Computed values

formula  space group  method  remark  mixing energy relative to GeSi₇ and SnSi₇ in the I4̄2m structure [meV/atom]
orthorhombic GeSi₁₄Sn  Amm2, orthorhombic  optB88-vdW  doubtful: it includes the strain energy of another functional's geometry  4.342